r2SCAN-D4//ωB97X-D3(BJ) gives the gas-phase dissociative ionization e⁻ + Hguan → CH3CHNC(N(CH3)2)NHCH(CH3)2⁺ + CH3 + 2 e⁻ (parent molecule: N,N'-diisopropyl-N'',N''-dimethylguanidine) a thermochemical threshold energy at 0 K of 7.59 eV. r2SCAN-D4//ωB97X-D3(BJ) gives the gas-phase dissociative electron attachment e⁻ + Sr(C5Me5)2 → Sr(C5Me5)⁻ + C5Me5 (remark: not checked against measurements) a thermochemical threshold energy at 0 K of 2.46 eV. B2GP-PLYP-D3(BJ)//ωB97X-D3(BJ) predicts that the gas-phase ion-pair formation e⁻ + NiCl2(py) → NiCl2⁻ + pyridine⁺ + e⁻ (py: pyridine) (remark: not checked against measurements) has a thermochemical threshold energy at 0 K of 7.19 eV. CCSD(T)//ωB97X-D3(BJ) predicts that the gas-phase electron-impact dissociative ionization Nb(OH)2 + e⁻ → OH⁺ + Nb(OH) + 2e⁻ (remark: not checked against measurements) has a thermochemical threshold energy at 0 K of 18.61 eV. r2SCAN-D4//ωB97X-D3(BJ) predicts that the gas-phase dissociative ionization e⁻ + NCl2 → NCl⁺ + Cl + 2 e⁻ (remark: not checked against measurements) has a thermochemical threshold energy at 0 K of 13.01 eV. CCSD(T)//ωB97X-D3(BJ) predicts that the gas-phase electron-impact dissociative ionization Ru(CO)2(PH3) + e⁻ → CO⁺ + Ru(CO)(PH3) + 2e⁻ (remark: not checked against measurements; a ground state's spin is unsure) has a thermochemical threshold energy at 0 K of 16.05 eV. B2GP-PLYP-D3(BJ)//ωB97X-D3(BJ) predicts that the Ru(OH)⁺ + Cl + 2e⁻ channel in electron ionization of gaseous RuCl(OH) (remark: not checked against measurements) has a thermochemical threshold energy at 0 K of 11.81 eV. PBE0-D3(BJ)//ωB97X-D3(BJ) gives the gas-phase dissociative ionization e⁻ + SnCl4(NMe3) → SnCl4 + NMe3⁺ + 2 e⁻ (remark: not checked against measurements) a thermochemical threshold energy at 0 K of 8.34 eV. CCSD(T)//ωB97X-D3(BJ) gives the gas-phase ion-pair formation e⁻ + HfO(OH)2 → Hf(OH)2⁺ + O⁻ + e⁻ (remark: not checked against measurements) a thermochemical threshold energy at 0 K of 12.13 eV. PBE0-D3(BJ)//ωB97X-D3(BJ) gives the gas-phase dissociative ionization e⁻ + Al(SiH3)3 → Al(SiH3)2 + SiH3⁺ + 2 e⁻ (remark: not checked against measurements) a thermochemical threshold energy at 0 K of 11.00 eV. ωB97M-V//ωB97X-D3(BJ) gives the gas-phase dissociative ionization e⁻ + GaCl(NEtMe) → Ga(NEtMe)⁺ + Cl + 2 e⁻ (remark: not checked against measurements) a thermochemical threshold energy at 0 K of 9.72 eV. r2SCAN-D4//ωB97X-D3(BJ) predicts that the gas-phase dissociative electron attachment e⁻ + AlMe2(NMe2) → AlMe2⁻ + NMe2 (remark: not checked against measurements) has a thermochemical threshold energy at 0 K of 3.06 eV. r2SCAN-D4//ωB97X-D3(BJ) gives the reaction InClBr(g) + e⁻ → InBr⁻(g) + Cl(g) (remark: not checked against measurements) a thermochemical threshold energy at 0 K of 1.46 eV. r2SCAN-D4//ωB97X-D3(BJ) predicts that the gas-phase dissociative electron attachment e⁻ + Si(nPr)F3 → SiF3⁻ + nPr (remark: not checked against measurements) has a thermochemical threshold energy at 0 K of 1.70 eV. B2GP-PLYP-D3(BJ)//ωB97X-D3(BJ) predicts that the gas-phase dissociative ionization e⁻ + Si(NMe2)2(OEt) → Si(NMe2)2 + OEt⁺ (rearranged) + 2 e⁻ (remark: not checked against measurements) has a thermochemical threshold energy at 0 K of 9.22 eV. B2GP-PLYP-D3(BJ)//ωB97X-D3(BJ) predicts that the reaction InF2(g) + e⁻ → InF⁻(g) + F(g) (remark: not checked against measurements) has a thermochemical threshold energy at 0 K of 2.28 eV.